When Sb_i in ordered Ga0.25Al0.75Sb [#215] (in the growth limit that most favours this defect) is calculated with r2SCAN+rVV10 with HSE06 band edges, the formation energy at the VBM for charge state +3 is 2.71 eV, the formation energy at the VBM for charge state +2 is 2.92 eV, the formation energy at the VBM for charge state +1 is 2.62 eV, the formation energy at the VBM for charge state 0 is 3.32 eV and the formation energy at the VBM for charge state -1 is 4.05 eV.
We ran r²SCAN on the (11-1) surface of M'-DyTaO4 (outermost layer O, subsurface 2 O) and found that its change in distance of the outermost O atoms from the slab midplane on relaxation is 0.09 Å.
We ran r²SCAN on the (10-11) surface of SrZn2F6 [P-31m] (ending in F over F and Zn) and found that its filled surface-state position with respect to the VB maximum is 0.31 eV and its average surface stress (f_xx + f_yy)/2 (positive in tension) is 0.7 N/m.
When the (10-14) surface of PtAgB [#166] (outermost layer B, subsurface Pt) is calculated with r²SCAN, the change in distance of the outermost B atoms from the slab midplane on relaxation is -0.19 Å.
When Vac_O in zincospiroffite (Zn2Te3O8) (8f site, fractional coordinates 0.08, 0.09, 0.35) is calculated with HSE (remark: further charges may be stable), the (0/2+) transition level above the valence band is 2.32 eV and the (0/2+) transition level below the conduction band is 2.43 eV.
When the (111) surface of β′-AgZn [#221] (outermost layer Ag, subsurface Zn) is calculated with r²SCAN, the work function is 4.1 eV.
When the (110) surface of ordered Hg0.25Zn0.75Te [#31] (outermost layer ZnTe, subsurface Te) is calculated with r2SCAN+rVV10, the specific surface energy is 0.4 J m-2.
When ThPb3 [#221] is calculated with r²SCAN, the calculated VBM–CBM gap is 0.0 eV. In experiments on it, the band gap is 0 eV (AuCu3 type, a metal, no gap).
When Al_Mg in Mg2VN3 [#36] is calculated with r2SCAN with HSE06 band edges (remark: further charges may be stable), the emission linewidth at 300 K for hole capture by the 0 charge state is 0.35 eV.
When Vac_P in Ca4GeP4 [#137] is calculated with r2SCAN with HSE06 band edges (remark: further charges may be stable), the (+/2+) double donor level above the valence band is 0.05 eV and the (+/2+) double donor level below the conduction band is 0.75 eV.
We ran HSE on a random alloy of Sc0.625Y0.375AlO3 [Pnma] and found that its calculated VBM–CBM gap is 6.5 eV.
When the (02-21) surface of ZnP2N4 [#148] (outermost layer P, subsurface N, P and ZnN3) is calculated with r²SCAN, the work function is 6.4 eV.